Calculated properties

triclinic C24H22Cl2N4O6 (space group P-1) | r2SCAN+rVV10 | shear modulus: 5.1 GPa | Young's modulus: 13.8 GPa | Poisson ratio: 0.37 | density: 1.62 g/cm³ | hydrostatic bulk modulus: 16.1 GPa | universal anisotropy index: 7.4
tetragonal HfRa2Se4 (space group I4/mmm) | r2SCAN+rVV10 | theoretical least direct gap: 1.02 eV | theoretical band gap with spin-orbit coupling: 0.83 eV
monoclinic Re2CdHgO8 (space group C2/m) | r2SCAN+rVV10 | volume: 18.2 Å³/atom
monoclinic ZnCu2SiTe2S2 (space group C2) | r²SCAN | electron density of states mass: 0.20 m_e | effective density of conduction states at 300 K: 2.2e+18 per cm³ | distance to the next conduction band: 0.55 eV | hole mass: 0.99 m_e | hole density of states mass: 1.7 m_e | effective density of valence states at 300 K: 5.8e+19 per cm³